## Fe15Ge (Cmmm)
r²SCAN results
Fe 3d PDOS per atom integrated over occupied states: 6.8
barycentre of the filled part of the Fe 3d band referenced to the Fermi energy: -2.36 eV
Ge 4s PDOS per atom integrated over occupied states: 1.5
barycentre of the filled part of the Ge 4s band referenced to the Fermi energy: -9.92 eV
Ge 4p PDOS per atom integrated over occupied states: 3.4
barycentre of the filled part of the Ge 4p band referenced to the Fermi energy: -4.56 eV

## NbVW (Cmme, no. 67)
r²SCAN results
Nb 4d PDOS per atom integrated over occupied states: 4.3
barycentre of the filled part of the Nb 4d band referenced to the Fermi energy: -1.88 eV
V 3d PDOS per atom integrated over occupied states: 3.9
barycentre of the filled part of the V 3d band referenced to the Fermi energy: -1.36 eV
W 5d PDOS per atom integrated over occupied states: 5.0
barycentre of the filled part of the W 5d band referenced to the Fermi energy: -2.38 eV

## Sc2Pt4GaAl (P-3m1, no. 164)
r²SCAN results
Ga 4p PDOS per atom integrated over occupied states: 2.3
barycentre of the filled part of the Ga 4p band referenced to the Fermi energy: -3.86 eV
Al 3p PDOS per atom integrated over occupied states: 2.2
barycentre of the filled part of the Al 3p band referenced to the Fermi energy: -3.84 eV

## Cs2CeZnO4 (I-4, no. 82)
r²SCAN results
Zn 3d PDOS per atom integrated over occupied states: 9.9
centroid of the occupied Zn 3d PDOS (E_VBM = 0): -4.35 eV
O 2p PDOS per atom integrated over occupied states: 5.0
centroid of the occupied O 2p PDOS (E_VBM = 0): -1.58 eV

## HfTiMoRh (F-43m, no. 216)
r²SCAN results
Rh 4d PDOS per atom integrated over occupied states: 8.2
barycentre of the filled part of the Rh 4d band referenced to the Fermi energy: -2.99 eV

## Ba2RuIrGe2 (P-4m2)
r2SCAN+rVV10 results
Ge 4s PDOS per atom integrated over occupied states: 1.5
barycentre of the filled part of the Ge 4s band referenced to the Fermi energy: -8.95 eV
Ge 4p PDOS per atom integrated over occupied states: 3.2
barycentre of the filled part of the Ge 4p band referenced to the Fermi energy: -3.15 eV

## Cs2TiTa6O18 (P-3m1, no. 164)
r²SCAN results
Cs 5p PDOS per atom integrated over occupied states: 6.0
centroid of the occupied Cs 5p PDOS (E_VBM = 0): -6.15 eV
Ti 3d PDOS per atom integrated over occupied states: 1.9
centroid of the occupied Ti 3d PDOS (E_VBM = 0): -3.07 eV
Ta 5d PDOS per atom integrated over occupied states: 2.3
centroid of the occupied Ta 5d PDOS (E_VBM = 0): -3.49 eV

## NaCdAs (Pnma, no. 62)
r²SCAN results
Cd 4d PDOS per atom integrated over occupied states: 10
centroid of the occupied Cd 4d PDOS (E_VBM = 0): -8.92 eV
As 4s PDOS per atom integrated over occupied states: 1.8
centroid of the occupied As 4s PDOS (E_VBM = 0): -10.52 eV
As 4p PDOS per atom integrated over occupied states: 4.7
centroid of the occupied As 4p PDOS (E_VBM = 0): -2.19 eV

## CaCdPb (P-62m, no. 189)
r²SCAN results
Cd 4d PDOS per atom integrated over occupied states: 10
barycentre of the filled part of the Cd 4d band referenced to the Fermi energy: -9.46 eV
Pb 6s PDOS per atom integrated over occupied states: 1.8
barycentre of the filled part of the Pb 6s band referenced to the Fermi energy: -8.99 eV
Pb 6p PDOS per atom integrated over occupied states: 4.2
barycentre of the filled part of the Pb 6p band referenced to the Fermi energy: -2.15 eV

## W2O2(PO4)(P2O7) (P21/c, no. 14)
r2SCAN+U results
W 5d PDOS per atom integrated over occupied states: 3.1
centroid of the occupied W 5d PDOS (E_VBM = 0): -5.68 eV
P 3p PDOS per atom integrated over occupied states: 1.0
centroid of the occupied P 3p PDOS (E_VBM = 0): -7.36 eV
O 2p PDOS per atom integrated over occupied states: 4.8
centroid of the occupied O 2p PDOS (E_VBM = 0): -4.90 eV

## CsYbS2 (R-3m)
r2SCAN+rVV10 results
Cs 5p PDOS per atom integrated over occupied states: 5.9
barycentre of the filled part of the Cs 5p band referenced to the Fermi energy: -8.35 eV
Yb 5d PDOS per atom integrated over occupied states: 1.9
Yb 4f PDOS per atom integrated over occupied states: 13.2
barycentre of the filled part of the Yb 4f band referenced to the Fermi energy: -1.75 eV
S 3p PDOS per atom integrated over occupied states: 4.9

## YInGa2S6 (C2/c)
r²SCAN results
Y 4d PDOS per atom integrated over occupied states: 1.6
In 5s PDOS per atom integrated over occupied states: 0.9
centroid of the occupied In 5s PDOS (E_VBM = 0): -6.14 eV
In 5p PDOS per atom integrated over occupied states: 1.5
Ga 4s PDOS per atom integrated over occupied states: 0.9
centroid of the occupied Ga 4s PDOS (E_VBM = 0): -7.71 eV